{"compound": "Pd2Si (palladium silicide)", "space_group": "P-62m", "system": "Re diffusing by the vacancy mechanism, occupying the Pd lattice site, associated with a missing Pd atom", "method": "r2SCAN meta-GGA", "Bader charge on Re in the most stable configuration [e]": -0.18, "μ(Re) in the lowest-energy state [μ_B]": 0, "ground-state relaxation volume [Å^3]": -1.0, "closest Re-Si contact in the lowest-energy structure [Å]": 2.46, "closest Re-Pd contact in the lowest-energy structure [Å]": 2.89}